DFT results

DFT-HSE06 gives a neutral Mg-site vacancy (site 3 of 4) in CdMg4Te5 (Cm) (30-atom cell) (remark: doubtful: the moment doesn't fit the electron count, so bands are partly filled on this k-mesh) a calculated maximum bandgap in the neighbourhood of the Fermi energy of 2.140 eV, a calculated highest occupied to lowest unoccupied eigenvalue gap of 0.000 eV, a total magnetic moment per cell of 1 Bohr magnetons and a highest spin moment of any atom of 0.367 Bohr magnetons.